4H-SiC(0001), with one OH on each top Si atom, etch step (*C)3Si(OH) + HF(g) + HF(g) → (*C)3SiF + HF(g) + H2O(g) (HF replacing OH, with a second HF as the proton's relay), 0.98 nm² cell
functional: r²SCAN+rVV10
remark: on the hexagonally stacked one of this polytype's two terraces
zero-point correction to the activation barrier (from the adsorbed state): -0.02 eV
zero-point correction to the transition-state energy (relative to the separated reactants): 0.14 eV
zero-point correction to the co-adsorption energy of both molecules before reaction: 0.15 eV
zero-point correction to the reaction energy (from the separated reactants to the separated products): 0.00 eV

α-cristobalite SiO2(101) with 4.9 single silanols per nm², etch step (*O)3SiH + HCl(g) → (*O)2SiHCl + *OH (HCl breaking the Si-O back bond), 1.63 nm² cell
functional: r²SCAN+rVV10
zero-point correction to the activation barrier (from the adsorbed state): 0.05 eV
zero-point correction to the transition-state energy (relative to the separated reactants): 0.11 eV
zero-point correction to the adsorption energy before reaction: 0.05 eV
zero-point correction to the reaction energy (from the separated reactants to the product): 0.13 eV

Cl-covered Ge(111), reaction H2(g) + Cl* → H* + HCl(g) (exchange with a surface group; the two bonds swap partners) at a surface Ge atom, 1.25 nm² cell
functional: r²SCAN+rVV10
zero-point correction to the activation barrier (from the adsorbed state): 0.03 eV
zero-point correction to the transition-state energy (relative to the separated reactants): 0.06 eV
zero-point correction to the adsorption energy before reaction: 0.03 eV
zero-point correction to the reaction energy (from the separated reactants to the separated products): 0.08 eV

clean rutile TiO$_{2}$(110) surface, etch step CCl4(g) → CCl2 (on 1 O) + 2 Cl (each on 1 Ti) (CCl4 breaking its C-Cl bond), 1.15 nm² slab cell
functional: r²SCAN+rVV10
remark: sensitive to the slab's thickness; the saddle may be that of another motion
zero-point correction to the activation barrier (from the adsorbed state): -0.01 eV
zero-point correction to the transition-state energy (relative to the separated reactants): 0.01 eV

AlN(10-10) with NH$_{2}$ on every surface Al and H on every surface N, one per atom, reaction N-H* + N-Hf(NH2)3* → (N)2Hf(NH2)2* + NH3 (condensation; following N-H* + HfCl4 → N-HfCl3* + HCl and then N-HfCl3* + NH3 → N-HfCl2(NH2)* + HCl and then N-HfCl2(NH2)* + NH3 → N-HfCl(NH2)2* + HCl and then N-HfCl(NH2)2* + NH3 → N-Hf(NH2)3* + HCl; the grafted Hf is bonded to one NH and one NH2 of the surface), in-plane supercell area 0.93 nm²
functional: r²SCAN+rVV10
zero-point correction to the activation barrier: -0.09 eV
zero-point correction to the reaction energy (to the separated products): -0.08 eV

Si(110), with one H on each top Si atom, etch step (*Si)(*SiH)2SiBr + HF(g) → (*Si)(*SiH)SiBrF + *SiH2 (HF breaking the Si-Si chain bond), 1.25 nm² cell
functional: r²SCAN+rVV10
zero-point correction to the activation barrier (from the adsorbed state): -0.12 eV
zero-point correction to the transition-state energy (relative to the separated reactants): -0.07 eV
zero-point correction to the adsorption energy before reaction: 0.05 eV
zero-point correction to the reaction energy (from the separated reactants to the product): 0.03 eV

OH/H-terminated Si$_{0.5}$Ge$_{0.5}$(100) (OH on Si and H on Ge in each dimer, alternating sides of the row), etch step (*Ge)(*GeH)(*Si)Si(OH) + HF(g) → (*GeH)(*Si)SiF(OH) + *GeH (HF breaking the Si-Ge back bond), Si site with initial bond lengths Si–O 1.66 Å, Si–Si 2.36 Å, Si–Ge 2.39 and 2.47 Å, cleavage of the 2.39 Å bond, 1.22 nm² surface cell
functional: r²SCAN+rVV10
remark: one random arrangement of the alloy
zero-point correction to the activation barrier (from the adsorbed state): -0.14 eV
zero-point correction to the transition-state energy (relative to the separated reactants): -0.06 eV
zero-point correction to the adsorption energy before reaction: 0.08 eV
zero-point correction to the reaction energy (from the separated reactants to the product): 0.03 eV

Si$_{3}$N$_{4}$ (amorphous, surface NH$_{2}$: 4.3 nm⁻², surface NH: 4.3 nm⁻²), etch step (*N)3SiF + HF(g) + NH3(g) → (*N)2SiF2 + *NH + NH3(g) (HF breaking the Si-N back bond, with NH3 as the proton's relay), central Si with r(Si–F) = 1.61 Å and r(Si–N) = 1.74, 1.74, 1.75 Å before reaction, scissile bond 1.74 Å, A$_{cell}$ = 1.16 nm²
functional: r²SCAN+rVV10
remark: one patch of a glass that a learned potential made; one site of one small amorphous model; the surface is metastable, as it has a lower form
zero-point correction to the activation barrier (from the adsorbed state): 0.01 eV
zero-point correction to the transition-state energy (relative to the separated reactants): 0.16 eV
zero-point correction to the co-adsorption energy of both molecules before reaction: 0.15 eV